DFT results

## Ba2Nd2Fe4O11 (space group Cmmm)
r2SCAN+U results
remark: without LO-TO splitting
top zone-centre optical mode: 716 1/cm